According to ωB97M-V/C-PCM//B3LYP-D4, Si–Si bond rupture in aqueous medium with OH⁻ as the etching species (silicon represented by the cluster Si(SiH3)F2–SiH3) (2 added explicit waters, c(etchant) = 1 mol/L, associative path instead of the lowest path located) (remark: this method missed its lab check; rough, as a constrained structure stands in for a saddle) has a Δ‡G at 25 °C (greatest increase from the reactants or any preceding local minimum) of 40.5 kJ/mol. At the r2SCAN-D4/SMD//B3LYP-D4 level, the aqueous cleavage of the Ge-H bond of GeH3-H by F⁻ with NH4⁺ (adduct-free direct pathway, 1 M etchant as a preformed complex, 3 added explicit waters) (remark: this method missed its lab check; ωB97M-V's barriers for Ge and SiGe are far above those from measured etch rates) shows a Δ‡G at 25 °C (greatest increase from the reactants or any preceding local minimum) of 134.6 kJ/mol and a log10 k (Eyring, per bond, k in s⁻¹, 25 °C, 1 M preassociated etchant) of -10.8.